DFT results

We ran PET-MAD-S 1.6 (machine-learned potential) on MgZnSnSiN₄ in I4̄, tetragonal and found that its energy of mixing ΔE_mix (reference states: Mg₂SnSiN₄ and Zn₂SnSiN₄, both in space group I4̄) is -2.635 meV per atom.